Simulation summary

Formula	Space group	Method	Remark	E_mix (ref. Pd₃Sn and La₃Sn, both Pm-3m) [meV atom⁻¹]
LaPd₅Sn₂	I4/mmm	vdW-DF-C09	doubtful: it includes the strain energy of another functional's geometry	-37.12
La₂PdSn	P4/mmm	LDA (VWN)	doubtful: it includes the strain energy of another functional's geometry	-124.4
La5PdSn2	I4/mmm	PBEsol	doubtful: the cell and its end members may not have kept one structure	12.82